| Compound | Space group | Theory | Remark | Result |
|---|---|---|---|---|
| C18H38N4O7 | C2 | r²SCAN+rVV10 | - | elastic stiffness C46 -3.1 GPa |
| Ba3Fe2Ga2Al2O12 | No. 4 | r²SCAN+U | - | ΔE to next VB (same spin) 0.01 eV |
| TmHIBr | No. 160 | r²SCAN+rVV10 | 4f levels left out | E above hull 9 meV per atom; ρ_calc 6.71 g cm⁻³; SOC-corrected formation energy -1.529 eV/atom |
| Bi7Ru3O18 | Cm | r²SCAN | - | Ru–O nearest-neighbor distance 1.86 Å; Bi–O nearest-neighbor distance 2.06 Å |